Simulation summary

[r2SCAN meta-GGA] Y2Pt3Ge [R-3m]: real part of the relative permittivity at 633 nm = -1.6, ε″(633 nm) = 15